Calculated properties

Si(100)-(2×1) with the dangling bond of every dimer atom saturated by one Cl, O atom (in Cl2MoO2; bonded to Mo) of reacted MoO2Cl2 (turned into Cl3MoO2 (with Cl from the slab, on Si)), coverage 0.85 per nm² by r2SCAN+rVV10 (remark: other products may be lower) -> bond length O-Mo 1.65 Å, height above the adsorbate-free surface's top heavy atom 1.5 Å